DFT results

1. hexagonal CaRh₆SiSb₃ in P-6m2, #187: r²SCAN N(E_F) 0.38 per eV per atom
2. orthorhombic La₃YAs₄ in Cmmm, #65: r²SCAN+rVV10 R(450 nm) 34 %, R(550 nm) 32 %, R(633 nm) 35 %, R(650 nm) 35 %
3. In2CrVO6 in R3: r²SCAN+SOC Cr orbital moment for magnetization along the c axis -0.026 μ_B, V orbital moment for magnetization along the c axis -0.025 μ_B, μ_orb of Cr (spins ∥ a) -0.026 μ_B, μ_orb of V (spins ∥ a) -0.035 μ_B
4. Ca2CmNbO6 in Pc: r²SCAN Nb–O nearest-neighbor distance 1.97 Å, Ca–O nearest-neighbor distance 2.26 Å, Cm–O nearest-neighbor distance 2.29 Å